Computed values

Formula & Space group & System & Method & Remark & Result \\
\hline
GeSi$_{13}$ & R3m & P on the Si site (P$_\text{Si}$) (site 2 of 13), 7.69% P substitution & r²SCAN & - & theoretical energy gap between occupied and unoccupied states 0.000 eV \\
Ti$_{2}$Te$_{3}$Se$_{3}$ & Pm & - & r2SCAN+rVV10 & - & electronic density of states near the Fermi level (within about 0.4 eV) 0.256 states/eV per atom \\
Mg3CdZn2Te3S3 & Pm & - & PBEsol & - & average distance between S and its 4 nearest neighbours 2.460 Å; average distance between Te and its 4 nearest neighbours 2.708 Å \\
Ga$_{2}$InB$_{3}$AsSb$_{5}$ & Pmm2 & - & BEEF-vdW & doubtful: it includes the strain energy of another functional's geometry & formation energy referenced to the Pmm2 phases of Ga$_{2}$B$_{4}$AsSb$_{5}$ and Ga$_{2}$In$_{4}$AsSb$_{5}$ 114.0 meV/atom \\
Ta$_{3}$Mo$_{5}$ & I4/mmm & - & vdW-DF2 & doubtful: it includes the strain energy of another functional's geometry & formation energy per atom -0.11 eV/atom \\
CdZn$_{3}$S$_{3}$Te & R3m & neutral Cd antisite on the Zn site (Cd$_\text{Zn}$), 32 atoms per supercell & evGW0@r2SCAN & - & theoretical widest DOS gap near the Fermi level E$_{F}$ 1.981 eV; theoretical energy gap between occupied and unoccupied states 1.981 eV \\
ZrIn$_{2}$Al & I4/mmm & Zn on the Al site (Zn$_\text{Al}$), 1-in-9 replacement & PBEsol & - & electronic density of states near the Fermi level (within about 0.4 eV) 0.383 states/eV per atom \\
Ti$_{2}$NbPd(110) surface & P4/mmm & 11.2 Å thick layer & HSE06 & - & theoretical band-gap energy 0.00 eV \\